Calculated properties

At the rev-vdW-DF2 level, the reaction Hf(MeCp)2N* + H* → Hf(MeCp)N* + MeCpH* on Hf/N-terminated HfN(100) (MeCpH: 1-methylcyclopentadiene) (remark: the saddle is only one stage's, and another may be higher; the barrier may be far too high, as the path may not begin at the reactant's lowest pose; DFT didn't follow the whole path) shows a r(Hf···C) of the scissile bond in the transition structure of 3.26 angstrom, a C–H distance in the transition state, forming bond of 1.10 angstrom, an abs(ν_imag) at the TS, rigid slab of 103 cm^-1, a q_Bader(ads) at the TS of -1.76 e and an E_ZPE(TS) − E_ZPE(IS) of 0.11 eV.